Calculated properties

1. platinum gallium antimonide (Pt12Ga3Sb) (#123): DFT-r2SCAN ρ_calc 18.08 g/cc, E_compound − E_competing phases 23 meV per atom, cohesive energy per atom 5.35 eV per atom, DOS at EF 0.44 per eV per atom
2. yttrium boride (YB6) (#221): DFT-r2SCAN ρ_calc 3.73 g/cc, E_compound − E_competing phases 15 meV per atom, cohesive energy per atom 6.34 eV per atom, DOS at EF 0.11 per eV per atom; vs observed: density 3.72 g/cm³ (288 K)
3. Cs4ZnGa2SnTe8 (P2): DFT-r2SCAN ρ_calc 4.56 g/cc, E_compound − E_competing phases 18 meV per atom, cohesive energy per atom 2.80 eV per atom
4. RbCu2PSe4 (#152): DFT-r2SCAN ρ_calc 4.82 g/cc, E_compound − E_competing phases 71 meV per atom, cohesive energy per atom 3.20 eV per atom
5. LaSnSe (P4/nmm): rev-vdW-DF2 ρ_calc 6.62 g/cc, E_compound − E_competing phases 36 meV per atom, DOS at EF 0.57 per eV per atom
6. cadmium beryllium telluride (CdBe4Te5) (#28), no spin: r2SCAN+rVV10 ρ_calc 5.30 g/cc, cohesive energy per atom 3.36 eV per atom
7. CdZnIn4Sn2As8 (#111): rev-vdW-DF2 ρ_calc 5.44 g/cc, E_compound − E_competing phases 6 meV per atom
8. Si2CS2 (I-4m2): r2SCAN+D4 ρ_calc 2.68 g/cc
9. CdIn2GeN4 (#82): DFT-r2SCAN ρ_calc 6.82 g/cc, E_compound − E_competing phases 46 meV per atom, cohesive energy per atom 3.67 eV per atom
10. Dy2O2S (#164): DFT-r2SCAN ρ_calc 7.91 g/cc, E_compound − E_competing phases -115 meV per atom; vs observed: density 7.88 g/cm³ (X-ray)
11. lutetium boride (LuB4) (#127): DFT-r2SCAN ρ_calc 7.43 g/cc, E_compound − E_competing phases -94 meV per atom, cohesive energy per atom 6.42 eV per atom, DOS at EF 0.09 per eV per atom; vs observed: density 7.37 g/cm³ (tetragonal, theoretical density from lattice)
12. CaGe2S2 (P-3m1): DFT-PBEsol ρ_calc 3.45 g/cc, E_compound − E_competing phases 43 meV per atom, DOS at EF 0.02 per eV per atom
13. NaAgGaAlO4 (P3m1): r2SCAN+rVV10 ρ_calc 5.74 g/cc, E_compound − E_competing phases 12 meV per atom, cohesive energy per atom 4.96 eV per atom
14. intermetallic K2MgAu2 (#71): r2SCAN+rVV10 ρ_calc 5.87 g/cc, E_compound − E_competing phases 98 meV per atom, cohesive energy per atom 2.51 eV per atom, DOS at EF 0.37 per eV per atom
15. lithium copper telluride (LiCuTe) (#216): DFT-r2SCAN ρ_calc 5.82 g/cc, E_compound − E_competing phases 16 meV per atom, cohesive energy per atom 3.20 eV per atom
16. intermetallic Ag3Zn5Al3 (#156): DFT-r2SCAN ρ_calc 7.12 g/cc, E_compound − E_competing phases 20 meV per atom, cohesive energy per atom 2.45 eV per atom, DOS at EF 0.24 per eV per atom
17. CaZn2OS2 (P3m1): DFT-r2SCAN ρ_calc 3.83 g/cc, E_compound − E_competing phases 24 meV per atom, cohesive energy per atom 4.00 eV per atom
18. Sc3O4F (#63): DFT-r2SCAN ρ_calc 3.34 g/cc, E_compound − E_competing phases 107 meV per atom, cohesive energy per atom 6.87 eV per atom
19. LiFe2CrV2O8 (#20): r2SCAN+U ρ_calc 4.62 g/cc, E_compound − E_competing phases 0 meV per atom
20. MgV2Co3Sb3 (Imm2): DFT-r2SCAN ρ_calc 7.52 g/cc, E_compound − E_competing phases -12 meV per atom, cohesive energy per atom 3.94 eV per atom
21. ordered Hf0.5Ti0.5B2 (#191): DFT-r2SCAN ρ_calc 8.11 g/cc, E_compound − E_competing phases 12 meV per atom, cohesive energy per atom 7.05 eV per atom, DOS at EF 0.12 per eV per atom
22. Cu2PuO4 (I41/a): r2SCAN+U ρ_calc 9.17 g/cc, E_compound − E_competing phases 85 meV per atom
23. ErCl3 (P42/mnm): r2SCAN+rVV10 ρ_calc 4.08 g/cc; vs observed: ErCl3 (C2/m): density 3.77 g/cm³
24. nickel iridium oxide (NiIrO4) (#65): DFT-r2SCAN ρ_calc 8.57 g/cc, E_compound − E_competing phases 2 meV per atom, cohesive energy per atom 4.79 eV per atom, DOS at EF 0.25 per eV per atom